First-principles data

Within r2SCAN meta-GGA, Ni₂CoAl intermetallic (space group I4/mmm, tetragonal) is found to have a field gradient Vzz (Ni) of 1.14 ×10²¹ V/m², a field gradient's asymmetry (Ni) of 0.00, a quadrupole coupling size (Ni) of 4.46 MHz, a highest NQR line (Ni) of 2.23 MHz, a field gradient Vzz (Co) of -3.10 ×10²¹ V/m² and a field gradient's asymmetry (Co) of 0.00.
Within HSE06 hybrid DFT, tantalum niobium ruthenium antimonide (TaNbRu₂Sb₂) (space group Pm, monoclinic) is found to have a calculated band gap of 1.10 eV.
La₆CoIn₂ intermetallic (space group C2/m, monoclinic) was studied in r2SCAN meta-GGA, where its mean Bader charge (La) equals 0.87 e, its mean Bader charge (Co) equals -1.51 e and its mean Bader charge (In) equals -1.86 e.
lead magnesium manganese chloride (PbMgMnCl₆) (space group P3̄1c, trigonal) was studied in HSE06 hybrid DFT, where its sizes of the largest moments within atomic spheres (Mn) equals 4.49 μB.
Measurements on CuZn (β′, Pm-3m) find a formation enthalpy of -23.45 kJ/mol, or -0.1215 eV/atom (298 K). Within r2SCAN meta-GGA, CuZn intermetallic (space group Pnma, orthorhombic) is found to have an energy of formation of -0.10 eV/atom.
Within r2SCAN meta-GGA, LiGaSiF₆ (space group P312, trigonal) is found to have a mean electron mass of 1.10 m_e.
Within r2SCAN meta-GGA, Ta6NbRh (space group Amm2) is found to have an interband ε2 (3 eV) of 16 and an interband ε2 (5 eV) of 14.
BaCr2PaO8 (space group P-1) was studied in r²SCAN+U, where its nearest neighbours (Cr–O) equals 1.61 Å, its nearest neighbours (Pa–O) equals 2.09 Å and its nearest neighbours (Ba–O) equals 2.79 Å.
BaIn₂Sn₄ intermetallic (space group Cmmm, orthorhombic) was studied in r2SCAN meta-GGA, where its absorption of a small sphere in water (400 to 700 nm) equals 11 μm²/μm³ and its absorption of a small sphere in water (700 to 1350 nm) equals 3.2 μm²/μm³.
Within r²SCAN+rVV10 shifted to the HSE06 gap, calcium bismuth telluride (CaBi₂Te₄) (space group R3̄m, rhombohedral) is found to have a calculated onset above band gap of 0.22 eV, an onset of direct absorption at 10 per μm of 1.84 eV, a direct absorption at 589 nm of 27 per μm and an efficiency of an ideal solar cell 0.5 μm thick by direct absorption of 27.3 %.
lithium cobalt sulfide (LiCoS₂) (space group P3̄m1, trigonal) was studied in r²SCAN shifted to the HSE06 gap, where its refractive index at 589 nm (across c) equals 3.79 and its refractive index at 589 nm (along c) equals 3.22.
Ba4CaSn3O12 (space group Im-3m) was studied in r2SCAN meta-GGA, where its elastic constant (C11) equals 236 GPa, its elastic constant (C12) equals 66.6 GPa and its elastic constant (C44) equals 51.4 GPa.
Within r2SCAN meta-GGA, YCu₂In₃ intermetallic (space group P6/mmm, hexagonal) is found to have an electrons per atom (filled shells, Y 4d) of 2.1, a band centre from the Fermi level (filled shells, Y 4d) of -2.07 eV, an electrons per atom (filled shells, Cu 3d) of 9.7, a band centre from the Fermi level (filled shells, Cu 3d) of -3.66 eV, an electrons per atom (filled shells, In 5s) of 1.0 and a band centre from the Fermi level (filled shells, In 5s) of -6.71 eV.
Within r²SCAN+rVV10 shifted to the HSE06 gap, Cs₄PdP₂S₈ (space group P1̄, triclinic) is found to have an onset of direct absorption at 1 per μm of 3.02 eV, a calculated onset above band gap of 0.14 eV, an onset of direct absorption at 10 per μm of 3.98 eV, a direct absorption at 589 nm of 0.00 per μm and an efficiency of an ideal solar cell 0.5 μm thick by direct absorption of 3.3 %.
CaPt₂AlSn intermetallic (space group P4/nmm, tetragonal) was studied in r2SCAN meta-GGA, where its reflectance (450 nm) equals 42 %, its reflectance (550 nm) equals 62 %, its reflectance (633 nm) equals 70 % and its reflectance (650 nm) equals 71 %.
CaScMg₂ intermetallic (space group P4/mmm, tetragonal) was studied in r2SCAN meta-GGA, where its states at the Fermi level per eV per atom of its element (Ca 3d) equals 0.75 and its states at the Fermi level per eV per atom of its element (Sc 3d) equals 1.14.
Within r²SCAN+rVV10, Ta2NbSe2S4 (space group P3m1) is found to have a magnetisation of 0.14 T and a spin polarisation at Fermi level of -39 %.
When FePO4 (phase not stated) is measured, the refractive index is 1.77 (at 589 nm, greatest principal value). iron phosphate (space group I4̄, tetragonal) was studied in r²SCAN+U shifted to the HSE06 gap, where its refractive index at long wavelengths equals 1.61, its electronic permittivity equals 2.59, its refractive index at 589 nm equals 1.64, its birefringence at long wavelengths equals 0.002, its birefringence at 589 nm equals 0.002 and its Abbe number equals 23.
rubidium lead bromide (RbPb₂Br₅) (space group I4/mcm, tetragonal) was studied in r²SCAN+rVV10 shifted to the HSE06 gap, where its refractive index at 589 nm (across c) equals 2.31 and its refractive index at 589 nm (along c) equals 2.22.
Within r²SCAN+rVV10, thallium bismuth selenide (space group R3̄m, rhombohedral) is found to have a hole mass (in the ab plane) of 0.17 m_e and a hole mass (along c) of 0.19 m_e.
Within r²SCAN+U, strontium iron niobium oxide (Sr₄FeNbO₈) (space group Cmmm, orthorhombic) is found to have an energy of formation of -2.99 eV/atom.
titanium tantalum niobium carbide (Ti₃Ta₂NbC₆) (space group C2/m, monoclinic) was studied in r2SCAN meta-GGA, where its permittivity at 633 nm (ε1) equals 4.1 and its permittivity at 633 nm (ε2) equals 7.6.
Within r2SCAN meta-GGA, Ba₃Au₃Sn₈ intermetallic (space group C2/m, monoclinic) is found to have a mean Bader basin volume (Ba) of 28.2 Å³, a mean Bader basin volume (Au) of 29.1 Å³ and a mean Bader basin volume (Sn) of 30.7 Å³.
calcium niobium molybdenum oxide (Ca₂NbMoO₆) (space group C2/m, monoclinic) was studied in HSE06 hybrid DFT, where its sizes of the largest moments within atomic spheres (Mo) equals 1.60 μB.
Within r2SCAN meta-GGA, scandium zinc oxide (Sc₃Zn₃O) (space group Fd3̄m, cubic) is found to have a colour CIELAB (L*) of 75, a colour CIELAB (a*) of 5, a colour CIELAB (b*) of 7 and a colour CIELAB (C*) of 9.
cesium potassium rhenium oxide (CsK₂ReO₄) (space group I4̄, tetragonal) was studied in r2SCAN meta-GGA, where its hole mass (in the ab plane) equals 8.3 m_e and its hole mass (along c) equals 14 m_e.
cesium lithium palladium fluoride (Cs₂LiPdF₆) (space group C2/m, monoclinic) was studied in r2SCAN meta-GGA, where its net moment equals 0.10 μB/atom.
ZnSnAsP (space group Cc, monoclinic) was studied in r2SCAN meta-GGA, where its electron density of states mass equals 0.064 m_e, its effective density of conduction states at 300 K equals 4.1e+17 per cm³, its distance to the next conduction band equals 0.66 eV, its hole mass equals 0.34 m_e, its hole density of states mass equals 0.68 m_e and its effective density of valence states at 300 K equals 1.4e+19 per cm³.
KNaI2 (space group R-3m) was studied in r²SCAN shifted to the HSE06 gap with spin–orbit coupling, where its onset of direct absorption at 1 per μm equals 4.55 eV, its calculated onset above band gap equals 0.03 eV, its onset of direct absorption at 10 per μm equals 5.64 eV, its direct absorption at 589 nm equals 0.00 per μm and its efficiency of an ideal solar cell 0.5 μm thick by direct absorption equals 0.0 %.
Within r²SCAN+rVV10, Ca₂SnBi intermetallic (space group P4/mmm, tetragonal) is found to have a reflectance (450 nm) of 42 %, a reflectance (550 nm) of 53 %, a reflectance (633 nm) of 66 % and a reflectance (650 nm) of 68 %.
Within r2SCAN meta-GGA, titanium manganese zinc carbide (Ti₄Mn₂Zn₃C₃) (space group C2/c, monoclinic) is found to have a states at the Fermi level per eV per atom of its element (Ti 3d) of 0.60, a states at the Fermi level per eV per atom of its element (Mn 3d) of 0.48, a states at the Fermi level per eV per atom of its element (Zn 3d) of 0.010 and a states at the Fermi level per eV per atom of its element (C 2p) of 0.078.
cesium chromium thorium oxide (CsCr₂ThO₈) (space group P1̄, triclinic) was studied in r²SCAN+U, where its mean electron mass equals 3.30 m_e.